Task: estimate the SCAN+rVV10 result for VSn2Se4Te2 (space group #12) (remark: not the ground state).
Answer: formation energy -0.34 eV per atom

Q: What does RPA@r2SCAN give for NaBaBO3 (space group C2/m)?
A: The formation energy is -2.79 eV per atom.

Task: estimate the rVV10 result for InAl2SeS2 (space group #12).
Answer: formation energy -0.78 eV per atom

Q: What does MS-B86bl give for CsCl-type CoSi (remark: doubtful: it includes the strain energy of another functional's geometry)?
A: The formation energy is -0.44 eV per atom.
Experiment gives CoSi (P213) a formation enthalpy of -100 kJ/mol (298 K).